Calculated properties

At the DFT-r2SCAN level, Ga4O3 [Pbca] shows a theoretical density of 5.16 g/cm3, an E_hull (compound itself excluded from the hull) of 53 meV/atom, an atomization energy per atom of 4.30 eV/atom and a DOS at the Fermi level of 0.03 per eV per atom.
According to DFT-r2SCAN, CaMnNbN3 (calcium manganese niobium nitride) [Cc, no. 9] has a net magnetization of 0.00 Bohr magnetons per atom.
According to DFT-r2SCAN, Mg3NbO5 (magnesium niobium oxide) [P-1, no. 2] has an E_form of -2.83 eV/atom.
At the DFT-r2SCAN level, Mg3B2N4 [Ccce, no. 68] shows a theoretical energy band gap of 3.02 eV.
At the DFT-r2SCAN level, Ca2LaGaS5 (calcium lanthanum gallium sulfide) [Pnma, no. 62] shows a volume per atom of 23.4 Å³ per atom.
According to DFT-r2SCAN, BiVO4 (bismuth vanadium oxide) [Ama2, no. 40] has an E_form of -2.05 eV/atom.
According to DFT-r2SCAN, ordered Sc0.25Al0.75N [Pm-3m, no. 221] has a theoretical density of 4.11 g/cm3, an E_hull (compound itself excluded from the hull) of 307 meV/atom and an atomization energy per atom of 5.71 eV/atom.
At the DFT-r2SCAN level, Zr2FeNi intermetallic [Pmma, no. 51] shows a shear modulus of 29 GPa and a Young's modulus of 81 GPa.
At the r²SCAN+rVV10 level, La2O2Se [P-3m1, no. 164] shows a shear modulus of 52 GPa and a Young's modulus of 133 GPa.
According to DFT-r2SCAN, Mg3GaN3 (magnesium gallium nitride) [C2/m, no. 12] has an E_form of -0.83 eV/atom.
At the DFT-r2SCAN level, Cr6Co3NiSi2C2(001) [Pmm2, no. 25] shows a specific surface energy of 1.55 J/m2.
According to DFT-r2SCAN, the (100) surface of Na2OsVO6 [C2/m] has a work function φ of 4.10 eV.
According to r²SCAN+rVV10, NiAuSn2Bi4 intermetallic [Aea2, no. 41] has an E_form of 0.05 eV/atom.
According to AFQMC on the volume (with the RPA's size correction), ordered Mg2Ge0.5Si0.5O4 [F-43m, no. 216] has a V_0 (AFQMC) of 9.72 Å³ per atom, a relative change in cell volume on going from DFT to auxiliary-field QMC of 0.3 % and a bulk modulus from auxiliary-field quantum Monte Carlo of 198 GPa.
At the DFT-HSE06 level, pekovite (SrSi2B2O8) shows a theoretical energy band gap of 7.46 eV.
At the DFT-r2SCAN level, Na4Cu2NiF10 (sodium copper nickel fluoride) [P2_1, no. 4] (element: Na) shows an average binding energy per Na atom of 5.39 eV, an average voltage for full Na extraction of 5.39 V, a Na-induced volumetric strain with respect to the empty framework of 36.1 %, an energy above competing phases after complete Na removal of 53 meV/atom and an energy relative to competing phases after complete removal of sodium of 53 meV/atom.
According to DFT-HSE06, Rb6BaI8 [Fm-3m] has a theoretical energy band gap of 4.96 eV.
According to r²SCAN+U, Na6Co4O9Cl [Cm, no. 8] has a volume per atom of 12.7 Å³ per atom.
According to r²SCAN+rVV10, CBi [P-3m1, no. 164] (non-spin-polarized) has a theoretical density of 7.83 g/cm3, an atomization energy per atom of 5.08 eV/atom and a DOS at the Fermi level of 0.074 per eV per atom.
In experiments on Mg2SiO4 (forsterite, Pnma), the band gap is 8.7 eV (300 K, normal-incidence specular reflectance). At the DFT-r2SCAN level, Mg2SiO4 [Cmc21] shows a theoretical energy band gap of 5.75 eV.
According to r²SCAN+rVV10, NbWS5 (niobium tungsten sulfide) [P2_1, no. 4] has a volume per atom of 19.4 Å³ per atom.
According to DFT-r2SCAN, LaY2GaO6 (lanthanum yttrium gallium oxide) [Ibca, no. 73] has an E_form of -3.26 eV/atom.
According to r²SCAN+rVV10, YHfSnN3 (yttrium hafnium tin nitride) [P1, no. 1] has an E_form of -1.38 eV/atom.
Experimentally, MgSiO3 (perovskite) has a bulk modulus of 261 GPa (298 K, isothermal, converted from adiabatic, Brillouin spectroscopy). At the DFT-r2SCAN level, MgSiO3 [Cmme, no. 67] shows a bulk modulus B of 132 GPa.